intermediate in the gas-phase exchange of ligands between MoO2I2 and AlH3 to give MoH(O)2I and AlH2I, singlet state, old and new bonds both present by ωB97X-D3(BJ) → entropy change from the isolated reactants at 298 K and 1 bar -143.2 J/(mol K), additional inter-reactant Mo–Al bond distance 3.15 angstrom, Mayer bond order for the additional inter-reactant Mo-Al bond 0.22, Hirshfeld partial charge summed over the first reactant's atoms 0.04 e
the product complex of the gas-phase ligand exchange Ru(Me-amd)2(CO)2 + Al(CH3)3 → Ru(Me-amd)(CH3)(CO)2 + Al(Me-amd)(CH3)2, singlet; Me-amd: N,N'-dimethylacetamidinate by ωB97X-D3(BJ) → entropy change from the isolated reactants at 298 K and 1 bar -251.3 J/(mol K), additional inter-reactant N–Al bond distance 1.90 angstrom, Mayer bond order for the additional inter-reactant N-Al bond 0.74, Hirshfeld partial charge summed over the first reactant's atoms 0.27 e
an intermediate of the gas-phase reaction Al(CH3CH(CH3)O)(CH3)2 + Si(NH2)(OSiH3)3 → Al(CH3)2(NH2) + Si(OSiH3)3(OCH(CH3)2), singlet, with both the old and the new bonds; second reactant: a molecular model of an amino group on oxide; surface modeled: silicon oxynitride by ωB97X-D3(BJ) → entropy change from the isolated reactants at 298 K and 1 bar -273.8 J/(mol K), Hirshfeld partial charge summed over the first reactant's atoms 0.12 e
prereaction complex for MoOF4(g) + SiH(OSiH3)3(g) → MoH(O)F3(g) + SiF(OSiH3)3(g), singlet; second reactant: a molecular model of a hydride; surface modeled: silica by ωB97X-D3(BJ) → entropy change from the isolated reactants at 298 K and 1 bar -177.1 J/(mol K), additional inter-reactant Mo–O bond distance 2.40 angstrom, Mayer bond order for the additional inter-reactant Mo-O bond 0.22, Hirshfeld partial charge summed over the first reactant's atoms -0.03 e
intermediate in the gas-phase exchange of ligands between BF3 and BCl3 to give BClF2 and BCl2F, singlet state, old and new bonds both present by ωB97X-D3(BJ) → entropy change from the isolated reactants at 298 K and 1 bar -151.6 J/(mol K), Hirshfeld partial charge summed over the first reactant's atoms -0.04 e
encounter complex in the gas-phase protolytic reaction of HfF4 with HCOOH yielding Hf(HCOO)F3 and HF, spin multiplicity 1 by ωB97X-D3(BJ) → entropy change from the isolated reactants at 298 K and 1 bar -152.7 J/(mol K), Hirshfeld partial charge summed over the first reactant's atoms -0.18 e
reactant complex of the gas-phase abstraction CuI + SiH3 → Cu + SiH3I, multiplicity: doublet by ωB97X-D3(BJ) → entropy change from the isolated reactants at 298 K and 1 bar -119.5 J/(mol K), additional inter-reactant Cu–Si bond distance 2.31 angstrom, Mayer bond order for the additional inter-reactant Cu-Si bond 0.77, Hirshfeld partial charge summed over the first reactant's atoms 0.04 e, integrated spin density on the atoms of reactant 1 0.59
intermediate in the gas-phase exchange of ligands between GaF3 and AlCl3 to give GaClF2 and AlCl2F, singlet state, old and new bonds both present by ωB97X-D3(BJ) → entropy change from the isolated reactants at 298 K and 1 bar -155.7 J/(mol K), Hirshfeld partial charge summed over the first reactant's atoms -0.06 e
reactant complex of the gas-phase reaction Si(CH3)2(N(CH3)2)2 + B(OH)(OSiH3)2 → Si(CH3)2(N(CH3)2)(OB(OSiH3)2) + HN(CH3)2, singlet; second reactant: a molecular model of boron's hydroxyl; surface modeled: silica by ωB97X-D3(BJ) → entropy change from the isolated reactants at 298 K and 1 bar -179.9 J/(mol K), Hirshfeld partial charge summed over the first reactant's atoms 0.14 e
intermediate in the gas-phase exchange of ligands between Co(CH2CHCH2)(CO)3 and AlCl3 to give CoCl(CO)3 and Al(CH2CHCH2)Cl2, singlet state, old and new bonds both present by ωB97X-D3(BJ) → entropy change from the isolated reactants at 298 K and 1 bar -166.8 J/(mol K), Hirshfeld partial charge summed over the first reactant's atoms 0.23 e
product complex of the gas-phase reaction Si(OCH3)3(CH2CH2CH3) + Si(NH2)4 → Si(NH2)3(NHSi(OCH3)2(CH2CH2CH3)) + CH3OH, singlet; second reactant: a molecular model of an amino group; surface modeled: silicon nitride by ωB97X-D3(BJ) → entropy change from the isolated reactants at 298 K and 1 bar -167.6 J/(mol K), Hirshfeld partial charge summed over the first reactant's atoms -0.07 e
intermediate in the gas-phase exchange of ligands between TaF5 and BH3 to give TaHF4 and BH2F, singlet state, old and new bonds both present by ωB97X-D3(BJ) → entropy change from the isolated reactants at 298 K and 1 bar -140.7 J/(mol K), additional inter-reactant Ta–B bond distance 2.61 angstrom, Mayer bond order for the additional inter-reactant Ta-B bond 0.20, Hirshfeld partial charge summed over the first reactant's atoms 0.11 e
pre-reactive complex in the gas-phase insertion reaction of MoOCl4 with SiH2 to give MoO(SiH2Cl)Cl3, spin multiplicity 1 by ωB97X-D3(BJ) → entropy change from the isolated reactants at 298 K and 1 bar -149.5 J/(mol K), additional inter-reactant Mo–H bond distance 2.07 angstrom, Mayer bond order for the additional inter-reactant Mo-H bond 0.30, Hirshfeld partial charge summed over the first reactant's atoms 0.13 e
intermediate in the gas-phase exchange of ligands between MoCl5 and BH3 to give MoHCl4 and BH2Cl, doublet, with both the old and the new bonds by ωB97X-D3(BJ) → entropy change from the isolated reactants at 298 K and 1 bar -155.4 J/(mol K), additional inter-reactant Mo–B bond distance 2.69 angstrom, Mayer bond order for the additional inter-reactant Mo-B bond 0.21, Hirshfeld partial charge summed over the first reactant's atoms 0.16 e, integrated spin density on the atoms of reactant 1 1.01
reactant complex of the gas-phase reaction Ru(C6H6)(chd) + Si(O)(OSiH3)3 → Ru(cyclo[CH2CHCHCHCHCH])(C6H6) + Si(OH)(OSiH3)3, doublet; second reactant: a molecular model of a non-bridging oxygen, which is an Si-O radical; surface modeled: silica; chd: 1,3-cyclohexadiene by ωB97X-D3(BJ) → entropy change from the isolated reactants at 298 K and 1 bar -201.6 J/(mol K), additional inter-reactant Ru–O bond distance 2.00 angstrom, Mayer bond order for the additional inter-reactant Ru-O bond 0.46, Hirshfeld partial charge summed over the first reactant's atoms 0.47 e, integrated spin density on the atoms of reactant 1 0.96
entrance-channel complex of the gas-phase MoCl4 + AlH(CH3)2 → MoHCl3 + Al(CH3)2Cl exchange reaction, spin multiplicity 3 by ωB97X-D3(BJ) → entropy change from the isolated reactants at 298 K and 1 bar -181.2 J/(mol K), additional inter-reactant Mo–Al bond distance 2.96 angstrom, Mayer bond order for the additional inter-reactant Mo-Al bond 0.13, additional inter-reactant Mo–C bond distance 2.43 angstrom, Mayer bond order for the additional inter-reactant Mo-C bond 0.49, Hirshfeld partial charge summed over the first reactant's atoms 0.07 e
reactant complex of the gas-phase reaction Al(CH3CH(CH3)O)(CH3)2 + cyclo[CH2SiH2CH2SiH2] → Al(CH2SiH2CH2SiH2OCH(CH3)2)(CH3)2, singlet; second reactant: a molecular model of a carbosilane ring of two Si; surface modeled: a low-k organosilicate by ωB97X-D3(BJ) → entropy change from the isolated reactants at 298 K and 1 bar -189.7 J/(mol K), additional inter-reactant Al–H bond distance 1.98 angstrom, Mayer bond order for the additional inter-reactant Al-H bond 0.18, Hirshfeld partial charge summed over the first reactant's atoms -0.09 e
entrance-channel complex of the gas-phase AlH(CH3)2 + OH → Al(CH3)2 + H2O abstraction, multiplicity: doublet by ωB97X-D3(BJ) → entropy change from the isolated reactants at 298 K and 1 bar -120.1 J/(mol K), additional inter-reactant Al–O bond distance 1.72 angstrom, Mayer bond order for the additional inter-reactant Al-O bond 1.15, Hirshfeld partial charge summed over the first reactant's atoms 0.26 e, integrated spin density on the atoms of reactant 1 0.97
reactant complex of the gas-phase reaction MoO2Br2 + Si(NH2)4 → MoO2(NHSi(NH2)3)Br + HBr, singlet; second reactant: a molecular model of an amino group; surface modeled: silicon nitride by ωB97X-D3(BJ) → entropy change from the isolated reactants at 298 K and 1 bar -186.5 J/(mol K), additional inter-reactant Mo–N bond distance 2.39 angstrom, Mayer bond order for the additional inter-reactant Mo-N bond 0.34, Hirshfeld partial charge summed over the first reactant's atoms -0.29 e
entrance-channel complex of the gas-phase MoO2Br2 + NH3 → Mo(NH2O)(OH)Br2 addition, spin multiplicity 1 by ωB97X-D3(BJ) → entropy change from the isolated reactants at 298 K and 1 bar -144.0 J/(mol K), additional inter-reactant Mo–N bond distance 2.29 angstrom, Mayer bond order for the additional inter-reactant Mo-N bond 0.44, Hirshfeld partial charge summed over the first reactant's atoms -0.27 e
the reactant complex of the gas-phase protolysis MoO2Br2 + (CH3)2NNH2 → MoO2(CH3N(CH3)NH)Br + HBr, singlet by ωB97X-D3(BJ) → entropy change from the isolated reactants at 298 K and 1 bar -188.9 J/(mol K), Hirshfeld partial charge summed over the first reactant's atoms -0.24 e
reactant complex of the gas-phase abstraction Ru(EtCp)(dmpd) + OH → Ru(cyclo[C(CH2CH2)CHCHCHCH])(dmpd) + H2O, doublet; dmpd: 2,4-dimethylpentadienyl by ωB97X-D3(BJ) → entropy change from the isolated reactants at 298 K and 1 bar -125.8 J/(mol K), additional inter-reactant Ru–O bond distance 1.98 angstrom, Mayer bond order for the additional inter-reactant Ru-O bond 0.82, Hirshfeld partial charge summed over the first reactant's atoms 0.28 e, integrated spin density on the atoms of reactant 1 0.85
the product complex of the gas-phase reaction Hf(CH3O)3Cp + HOSiH2OSiH2OH → Hf(OSiH2OSiH2OH)(CH3O)3 + CpH, singlet; path: direct proton transfer from the second OH; second reactant: a molecular model of a pair of neighbouring silanols; surface modeled: silica by ωB97X-D3(BJ) → entropy change from the isolated reactants at 298 K and 1 bar -197.8 J/(mol K), additional inter-reactant Hf–O bond distance 2.39 angstrom, Mayer bond order for the additional inter-reactant Hf-O bond 0.27, Hirshfeld partial charge summed over the first reactant's atoms 0.17 e
reactant complex of the gas-phase reaction Hf(CH3O)(MeCp)2(CH3) + Si(OH)(NH2)3 → Hf(OSi(NH2)3)(MeCp)2(CH3) + CH3OH, singlet; second reactant: a molecular model of a silanol on nitride; surface modeled: silicon nitride by ωB97X-D3(BJ) → entropy change from the isolated reactants at 298 K and 1 bar -199.5 J/(mol K), Hirshfeld partial charge summed over the first reactant's atoms 0.07 e